An In atom (bonded to 5 O; to 6 O without the defect; 2.22 Å from the defect) at an O vacancy (charge 0; the missing O was bonded to 3 In and 1 Ga; nearest metals Ga at 1.4 Å, In at 1.9 Å, In at 2.2 Å, In at 2.6 Å and Ga at 3.4 Å) in InGaZnO$_{4}$ with an amorphous structure was studied in LAK on r2SCAN geometries (remark: such values missed their lab check, which had only other elements; a learned potential made the glass), where its quadrupole coupling C_Q of ¹¹⁵In equals -75 MHz.